the orthorhombic Au1 In4 (110) surface (Ccce, orthorhombic) (slab thickness = 5.6 Å) was studied in WC (remark: doubtful: it includes the strain energy of another functional's geometry), where its γ_surf equals 0.58 J m-2.

A (010) slab of rammelsbergite (NiAs2) (slab thickness = 5.8 Å) was studied in PBEsol, where its γ_surf equals 1.24 J m-2.

Within PBE, the (010) surface of VSn2 (Fddd) (4.7 Å film) is found to have a γ_surf of 0.88 J m-2.

Within r2SCAN, the rhombohedral Al1 O3 Sc1 (11-20) surface (R-3, rhombohedral) (slab thickness = 7.5 Å) is found to have a γ_surf of 1.69 J m-2.

the monoclinic ordered Sn0.5Ge0.5Te (010) surface (Cm, monoclinic) (slab thickness = 6.4 Å) was studied in PBEsol, where its γ_surf equals 0.43 J m-2.

Within revPBE, the hexagonal Mo1 Pb2 (0001) surface (P6_422, hexagonal) (slab thickness = 10.1 Å) (remark: doubtful: it includes the strain energy of another functional's geometry) is found to have a γ_surf of -0.24 J m-2.

Within r2SCAN+D3(BJ), the wurtzite MgTe (10-10) surface (slab thickness = 4.0 Å) (remark: doubtful: it includes the strain energy of another functional's geometry) is found to have a γ_surf of 0.38 J m-2.

Within PBEsol, the hcp Sc (10-11) surface (P6_3/mmc, hexagonal) (slab thickness = 5.0 Å) is found to have a γ_surf of 1.29 J m-2.

Within PET-OMat-S (machine-learned potential), the (100) surface of TiPdSi2 (Pmn21) (5.9 Å film) is found to have a γ_surf of 1.16 J m-2.

Within SevenNet-l3i5 (machine-learned potential), the trigonal C1 Nb2 (11-20) surface (P-3m1, trigonal) (slab thickness = 4.7 Å) is found to have a γ_surf of 2.70 J m-2.

Within RPBE, the cubic AlN (110) surface (F-43m, cubic) (slab thickness = 9.3 Å) (remark: doubtful: it includes the strain energy of another functional's geometry) is found to have a γ_surf of 2.33 J m-2.

Within r2SCAN+SOC, the orthorhombic Pt1 Sn4 (001) surface (Ccce, orthorhombic) (slab thickness = 9.6 Å) (remark: doubtful: it includes the strain energy of another functional's geometry) is found to have a γ_surf of 0.65 J m-2.

Within PBEsol, the quartz-type GeO2 (0001) surface (slab thickness = 5.7 Å) is found to have a γ_surf of 1.72 J m-2.

Within PET-MAD-S 1.6 (machine-learned potential), the orthorhombic As2 Ga2 In3 P3 (010) surface (Imm2, orthorhombic) (slab thickness = 6.1 Å) is found to have a γ_surf of 0.74 J m-2.

Within r2SCAN, the (100) surface of NaAlGe (P4/nmm) (10.5 Å film) (remark: doubtful: it includes the strain energy of another functional's geometry) is found to have a γ_surf of 0.66 J m-2.

the monoclinic Cs1 O2 Sb1 (001) surface (C2/c, monoclinic) (slab thickness = 9.4 Å) was studied in LAK (remark: doubtful: it includes the strain energy of another functional's geometry), where its γ_surf equals 0.31 J m-2.

the chalcopyrite AgAlSe2 (110) surface (I-42d, tetragonal) (slab thickness = 8.5 Å) was studied in PBEsol (remark: doubtful: it includes the strain energy of another functional's geometry), where its γ_surf equals 0.40 J m-2.

Within PBE, the orthorhombic Al1 F5 Fe1 (100) surface (Immm, orthorhombic) (slab thickness = 5.4 Å) is found to have a γ_surf of 0.65 J m-2.

the hexagonal Ag1 Pt1 (11-20) surface (P-6m2, hexagonal) (slab thickness = 4.2 Å) was studied in PBE, where its γ_surf equals 1.45 J m-2.

the rhombohedral ordered AlP0.8As0.2 (11-20) surface (R3m, rhombohedral) (slab thickness = 7.9 Å) was studied in PBE, where its γ_surf equals 0.83 J m-2.

Within PBEsol, the rhombohedral Al1 Cu1 (11-20) surface (R-3m, rhombohedral) (slab thickness = 5.5 Å) is found to have a γ_surf of 1.36 J m-2.

The (100) surface of PdNiGe (Pmn21) (5.9 Å film) was studied in r2SCAN (remark: doubtful: it includes the strain energy of another functional's geometry), where its γ_surf equals 1.44 J m-2.

Within PBE, the CuAu-type NiPt (110) surface (slab thickness = 9.6 Å) is found to have a γ_surf of 2.02 J m-2.

Within PBE, the (0001) surface of SnO2 (P3221) (6.3 Å film) (remark: doubtful: it includes the strain energy of another functional's geometry) is found to have a γ_surf of 0.99 J m-2.